DFT results

InGaZnO4 quenched into the amorphous state at 3 K ps⁻¹, O atom (bonded to 1 In, 1 Ga and 1 Zn; 3.46 Å from the defect) at interstitial H (charge +1; as a hydroxyl; nearest metals Zn at 2.3 Å, In at 2.7 Å, In at 2.7 Å, In at 2.8 Å and Zn at 3.0 Å) / LAK on r²SCAN geometries (remark: such values missed their lab check; a learned potential made the glass) / C_Q (e²qQ/h) of ¹⁷O 4.09 MHz
the reaction Ru(dmpd)* + O* → Ru(CH3C(CH2)CHC(CH2)CH2)* + OH* on Ru(10-15), dmpd: 2,4-dimethylpentadienyl / optB88-vdW//rev-vdW-DF2 (remark: the same calculation in rev-vdW-DF2 missed its lab check) / E_a relative to separately adsorbed reactants 1.79 eV
4-layer-thick WS2 nanosheet with an AbA BcB CaC AcA stacking pattern, site order: bottom to top, uppercase = anion / optB86b-vdW (remark: not checked against measurements) / avg. ESP at layer 2 atoms minus avg. ESP at layer 1 atoms (bottom-up numbering) -49.7 mV / avg. ESP at layer 3 atoms minus avg. ESP at layer 2 atoms (bottom-up numbering) -58.0 mV / avg. ESP at layer 4 atoms minus avg. ESP at layer 3 atoms (bottom-up numbering) -8.0 mV
reconstructed clean β-Ga2O3(010) surface after adsorption of 5.1 HBr molecules per nm², 1.37 nm² supercell / r²SCAN+rVV10 (remark: a rebuilt layer, which a real surface needn't reach) / number of broken back bonds per cell 14
CsCl-type PbLi, at the r2SCAN equilibrium geometry / LAK (remark: the lattice has imaginary phonons at 295 K in one or more functionals) / resistivity–mean free path product, constant-λ approximation 8.37 ×10⁻¹⁶ Ω m²
Cl⁻ production by DEA to gas-phase LaHCl2 with LaHCl as the neutral fragment / ωB97M-V//ωB97X-D3(BJ) (remark: not checked against measurements) / thermodynamic energy threshold E_thr at 0 K 1.83 eV
(100)-oriented TiN with 5.6 × 10¹⁴ fluorine atoms/cm² added to its bare surface, recoil ejection of TiF from the surface, single 8.993 eV recoil event, entire TiF fragment knocked perpendicularly away from the surface, initially held by 5 Ti–N bonds with its Ti atom 1.79 Å lower than the highest atom, lateral cell area 0.71 nm², 0 K / r²SCAN molecular dynamics / surface-normal KE of TiF at 120.88 fs 1.15 eV
freestanding (010)-oriented ZrO2 thin film 6 cation layers thick, cut from the ferroelectric orthorhombic Pca2_1 phase, polar axis along c, in-plane lattice parameters relaxed, areas refer to the as-cut cell, clean surfaces / r²SCAN+rVV10 (remark: not checked against measurements; the k-mesh can miss a band edge) / ionisation energy (mean of both faces) 7.45 eV / electron affinity averaged over both surfaces 3.37 eV / theoretical band gap E_g (counting any surface states) 4.1 eV